First-principles data

HfTiPd<sub>4</sub>Zn<sub>2</sub> [P4/mmm, no. 123] by r2SCAN -> absorption cross section per unit volume of a small sphere in water from 400 to 700 nm 18 μm²/μm³, absorption cross section per unit volume of a small sphere in water from 700 to 1350 nm 7.7 μm²/μm³
Ba(AsF<sub>6</sub>)(BF<sub>4</sub>) [Pnma, no. 62] by r2SCAN -> electron m* (∥ b) 1.4 m_0, m<sub>e</sub>*[001] 1.4 m_0, electron mass parallel to the a-axis 1.4 m_0